Compound; Symmetry; Case; Method; Remark; Result
LaBi2Sc3O9 (lanthanum bismuth scandium oxide); No. 8; -; WC; doubtful: it includes the strain energy of another functional's geometry; formation energy per atom -2.68 eV/atom
PbGaBO4; No. 62; neutral v_Ga defect, 28-atom host supercell, chemical potentials taken from the elemental phases; DFT (PBEsol); -; E_form 9.43 eV